First-principles data

β-Si3N4(0001) with 6.0 NH2 and 6.0 NH per nm², band of the symmetric C-H stretch of CH3 bonded to N (mixed with the C-H stretch of CH3 bonded to N; 2 modes per cell) at the reacting site after the step N-H* + Mo(NtBu)2(NMe2)2 → N-Mo(NtBu)2(NMe2)* + HNMe2, 1.5 nm² cell
functional: GGA-PBEsol
remark: such values missed their lab check in r2SCAN+rVV10; the product may have lower forms
harmonic wavenumber (intensity-weighted mean): 2863 cm-1

cubic Sc2O3 (space group Ia-3), Zr on Sc's site next to interstitial H, charge 0, C1 symmetry, local vibrational mode: the 3rd highest of 3
functional: HSE06 at r²SCAN's lattice
harmonic wavenumber (80-site cell, one k-point): 857 cm-1

GaAs, O$_{\mathrm{As}}$-Si$_{\mathrm{Ga}}$ associate, charge 0, Cs symmetry, local vibrational mode: the 3rd highest of 4
functional: PBEsol at r²SCAN's lattice
harmonic wavenumber (64-site cell, one k-point): 353 cm-1

uncovered (110) face of molybdenum, band of the skeletal bend at B bonded to two F and Mo (the higher in wavenumber of 2 such; one mode per cell) at the reacting site before the step F* + BF2* → BF3 (earlier: BF3 dissociates at its bond to F), cell covering 1.1 square nanometres
functional: GGA-PBEsol
remark: such values missed their lab check in r2SCAN+rVV10
harmonic wavenumber: 531 cm-1